DFT results

Crystal  Symmetry  System  Theory  Remark  Result
monoclinic LaO4Ta  -  (100)-oriented surface  r²SCAN  -  E_vac − E_VBM (semilocal DFT) 6.23 eV; electron affinity (semilocal DFT) 2.26 eV
O7Pb2Si2Zn  Fddd  -  r²SCAN  -  static dielectric constant κ 25.1
Mg4N4OSr3  R-3m  -  r²SCAN  -  magnetic moment per atom 0.00 μB per atom
N6NaZr4  Cmcm  -  r²SCAN  -  modulus of rigidity 70 GPa; Young's modulus E 182 GPa
B2BaGeO6  I4/m  -  HSE06  -  theoretical smallest direct gap 6.12 eV
GaAsO4  P2/c  -  r2SCAN+rVV10  -  modulus of rigidity 26 GPa; Young's modulus E 62 GPa
BrMn2Pd9  P-4m2  -  r²SCAN  the magnetic order is undecided  magnetic moment per atom 0.00 μB per atom
Ga2Hf6N5Y4  C2/m  -  r²SCAN  -  ρ 9.57 g cm⁻³; cohesive energy 6.30 eV/atom; total density of states (TDOS) at EF 0.39 per eV per atom